First-principles data

(100)-oriented ordered PdGe$_{0.5}$Si$_{0.5}$ surface (Pmn2$_1$), thickness t = 6.9 Å
functional: PBE
mean distance to the nearest neighbour: 2.436 Å
distance between the film's outermost nuclei: 5.198 Å
shortest distance between two atoms: 2.368 Å